Simulation summary

| crystal | space group | method | result | lab value |
|---|---|---|---|---|
| AgZnInSe3 | Cc | r2SCAN+rVV10 | crystal density 5.63 g/cm³; energy relative to the most stable decomposition products 17 meV per atom; cohesive energy of the solid 3.18 eV per atom | - |
| GaGe3C3N | Pm | r2SCAN meta-GGA | crystal density 5.92 g/cm³; energy relative to the most stable decomposition products 329 meV per atom; cohesive energy of the solid 5.09 eV per atom | - |
| Na₉ScMo₆O₂₄ | No. 148 | r2SCAN meta-GGA | crystal density 3.27 g/cm³; energy relative to the most stable decomposition products 15 meV per atom; cohesive energy of the solid 5.21 eV per atom | - |
| antifluorite Li₂Te | - | r2SCAN+rVV10 | crystal density 3.45 g/cm³; energy relative to the most stable decomposition products -243 meV per atom; cohesive energy of the solid 3.09 eV per atom | density 3.39 g/cm³ (fluorite, X-ray), cohesive energy 2.97 eV per atom (heats of formation) |
| Sb₄O₅I₂ | No. 14 | r2SCAN+rVV10 | crystal density 5.52 g/cm³; energy relative to the most stable decomposition products 6 meV per atom; cohesive energy of the solid 3.77 eV per atom | - |
| Ni₂CrSe₄ | No. 12 | r2SCAN meta-GGA | crystal density 6.39 g/cm³; energy relative to the most stable decomposition products 56 meV per atom; cohesive energy of the solid 3.75 eV per atom; N(EF) 0.39 per eV per atom | - |
| CuCd3 | P42/mnm | r2SCAN meta-GGA | crystal density 8.30 g/cm³; energy relative to the most stable decomposition products 10 meV per atom; cohesive energy of the solid 1.77 eV per atom; N(EF) 0.28 per eV per atom | - |
| CaPt₂Ge₂ | No. 129 | r2SCAN meta-GGA | crystal density 10.18 g/cm³; energy relative to the most stable decomposition products 16 meV per atom; cohesive energy of the solid 5.07 eV per atom; N(EF) 0.42 per eV per atom | - |
| La₃Cu₂ | No. 148 | r2SCAN meta-GGA | crystal density 6.60 g/cm³; energy relative to the most stable decomposition products 51 meV per atom; cohesive energy of the solid 4.00 eV per atom; N(EF) 1.03 per eV per atom | - |
| Hf₃Ti₂Al₃ | No. 193 | r2SCAN meta-GGA | crystal density 7.91 g/cm³; energy relative to the most stable decomposition products 14 meV per atom; cohesive energy of the solid 5.29 eV per atom; N(EF) 0.86 per eV per atom | - |
| Mg₆TlIn₃ | No. 11 | r2SCAN meta-GGA | crystal density 5.09 g/cm³; energy relative to the most stable decomposition products 19 meV per atom; cohesive energy of the solid 2.05 eV per atom; N(EF) 0.37 per eV per atom | - |
| YWB₄ | No. 55 | r2SCAN meta-GGA | crystal density 8.25 g/cm³; energy relative to the most stable decomposition products -44 meV per atom; cohesive energy of the solid 6.78 eV per atom | - |
| Li8CdTl3 | Cm | r2SCAN meta-GGA | crystal density 5.76 g/cm³; energy relative to the most stable decomposition products 11 meV per atom; cohesive energy of the solid 1.92 eV per atom; N(EF) 0.32 per eV per atom | - |
| TlLa₄Te₃ | No. 221 | r2SCAN+rVV10 | crystal density 6.98 g/cm³; energy relative to the most stable decomposition products -9 meV per atom; cohesive energy of the solid 4.90 eV per atom; N(EF) 0.32 per eV per atom | - |
| ScCuSi | No. 62 | r2SCAN meta-GGA | crystal density 4.87 g/cm³; energy relative to the most stable decomposition products -42 meV per atom; cohesive energy of the solid 4.89 eV per atom; N(EF) 0.30 per eV per atom | density 4.81 g/cm³ (TiNiSi type, X-ray density, X-ray diffraction) |
| MgZn₂S₃ | No. 36 | r2SCAN meta-GGA | crystal density 3.38 g/cm³; energy relative to the most stable decomposition products 16 meV per atom; cohesive energy of the solid 3.44 eV per atom | - |
| CdZnSn₂Sb₄ | No. 82 | r2SCAN+rVV10 | crystal density 5.73 g/cm³; energy relative to the most stable decomposition products 4 meV per atom; cohesive energy of the solid 2.70 eV per atom | - |
| Mn₅Fe₄O₁₂ | No. 2 | r2SCAN+U | crystal density 4.90 g/cm³; energy relative to the most stable decomposition products 8 meV per atom | - |
| SrSnO3 | R-3 | r2SCAN meta-GGA | crystal density 5.74 g/cm³; energy relative to the most stable decomposition products 64 meV per atom; cohesive energy of the solid 5.13 eV per atom | SrSnO3 (orthorhombic, Pnma): density 6.56 g/cm³ (powder, X-ray density) |
| Bi24Nb2O41 | P222 | r2SCAN meta-GGA | crystal density 8.80 g/cm³; energy relative to the most stable decomposition products 17 meV per atom; cohesive energy of the solid 4.20 eV per atom | - |
| BaDyCuTe₃ | No. 63 | r2SCAN meta-GGA | crystal density 6.57 g/cm³; energy relative to the most stable decomposition products -31 meV per atom | - |
| Ti₄MoC₅ | No. 194 | r2SCAN meta-GGA | crystal density 5.71 g/cm³; energy relative to the most stable decomposition products 0 meV per atom; cohesive energy of the solid 7.09 eV per atom; N(EF) 0.09 per eV per atom | - |
| Ag₂In₂Te₃Se | No. 5 | r2SCAN+rVV10 | crystal density 5.90 g/cm³; energy relative to the most stable decomposition products 6 meV per atom; cohesive energy of the solid 3.09 eV per atom | - |
| SrYF5 | C2/c | r2SCAN+rVV10 | crystal density 4.81 g/cm³; energy relative to the most stable decomposition products 19 meV per atom; cohesive energy of the solid 5.94 eV per atom | - |